Crystal	Case	Theory	Remark	¹¹⁵In quadrupolar coupling constant C_Q [MHz]
amorphous indium-zinc oxide (2:1 In:Zn)	In atom (bonded to 6 O at 2.08 to 2.51 Å), defect-free, quenched sample 6	LAK on r²SCAN geometries	such values missed their lab check, which had only other elements; a learned potential made the glass	-305